compound & space group & case & theory & result & experiment \\
\hline
cubic BAs & - & - & r²SCAN & theoretical density 5.192 g/cm^3; nearest-neighbor distance averaged over all atoms 2.073 Å; unit-cell edge length a 4.787 Å; ⟨d$_{NN}$⟩ (As site, 4-fold coordination) 2.073 Å & density = 5.22 g/cm³ (zincblende, 300 K), a = 4.778 Å (cubic) \\
Co2Ni2GeSi3 & Pm & - & PBEsol & theoretical density 6.817 g/cm^3; nearest-neighbor distance averaged over all atoms 2.270 Å; unit-cell edge length a 5.228 Å; unit-cell parameter b 3.140 Å; c 5.818 Å; angle between the a and c axes of the conventional cell 90.31 degrees & - \\
TaRu$_{3}$ & No. 221 & +0.5% strain applied along the [110] axis & r²SCAN & theoretical density 13.77 g/cm^3; maximum first-shell Ru–neighbour separation r$_{max}$ 2.755 Å & - \\
In$_{2}$ScAlO$_{6}$ & No. 187 & - & PBEsol & theoretical density 5.555 g/cm^3; nearest-neighbor distance averaged over all atoms 2.003 Å; unit-cell edge length a 3.362 Å; c 12.14 Å; ⟨d$_{NN}$⟩ (In site, 6-fold coordination) 2.205 Å & - \\
AlNbC$_{2}$ & No. 156 & - & PBEsol & theoretical density 5.072 g/cm^3; nearest-neighbor distance averaged over all atoms 2.036 Å; unit-cell edge length a 3.420 Å; c 13.95 Å; Nb-site bond distance averaged over the first neighbor shell 2.128 Å & - \\
Cu$_{2}$ScGaO$_{4}$ & No. 164 & - & PBE & theoretical density 5.192 g/cm^3; nearest-neighbor distance averaged over all atoms 1.906 Å; unit-cell edge length a 3.134 Å; c 11.50 Å; ⟨d$_{NN}$⟩ (Sc site, 6-fold coordination) 2.099 Å & - \\
In2Ga2AlAs5 & R3m & R3m order with 14% unlike pairs & PBEsol & theoretical density 5.142 g/cm^3; nearest-neighbor distance averaged over all atoms 2.497 Å; unit-cell edge length a 4.126 Å; c 101.3 Å & - \\
YIn$_{2}$GaO$_{6}$ & No. 146 & - & PBEsol & theoretical density 6.564 g/cm^3; nearest-neighbor distance averaged over all atoms 2.059 Å; unit-cell edge length a 5.442 Å; c 14.33 Å; ⟨d$_{NN}$⟩ (Y site, 6-fold coordination) 2.275 Å & - \\
chalcopyrite CdSnAs$_{2}$ & - & - & PBEsol & theoretical density 5.639 g/cm^3; nearest-neighbor distance averaged over all atoms 2.629 Å; unit-cell edge length a 6.111 Å; c 12.02 Å; ⟨d$_{NN}$⟩ (Sn site, 4-fold coordination) 2.626 Å & density = 5.72 g/cm³ (chalcopyrite), a = 6.092 Å (chalcopyrite, X-ray diffraction) \\
LaTe$_{2}$ & No. 205 & - & r2SCAN+D3(BJ) & theoretical density 5.620 g/cm^3; nearest-neighbor distance averaged over all atoms 3.223 Å; unit-cell edge length a 7.752 Å; closest interatomic contact involving lanthanum 3.223 Å & LaTe2 (Fe2As structure, P4/nmm): density = 6.82 g/cm³ \\
rock-salt NaBr & No. 225 & - & PBEsol & theoretical density 3.283 g/cm^3; nearest-neighbor distance averaged over all atoms 2.963 Å; unit-cell edge length a 5.927 Å; ⟨d$_{NN}$⟩ (Na site, 6-fold coordination) 2.963 Å & density = 3.21 g/cm³ (cubic, 293 K), a = 5.97 Å (rock-salt, 298 K) \\
BaFe$_{2}$HfO$_{6}$ & No. 155 & - & r²SCAN & theoretical density 7.203 g/cm^3; nearest-neighbor distance averaged over all atoms 2.025 Å; unit-cell edge length a 5.541 Å; c 13.62 Å; ⟨d$_{NN}$⟩ (Ba site, 3-fold coordination) 2.520 Å & - \\